Calculated properties

We ran r²SCAN with spin-orbit coupling in second variation on Fe3H (I4/mmm) and found that its magnetocrystalline anisotropy constant K (r2SCAN) is -1.05 MJ/m³, its r2SCAN MAE per magnetic atom is -0.082 meV and its μ_orb of the most magnetic atom (r2SCAN) is 0.052 μ_B.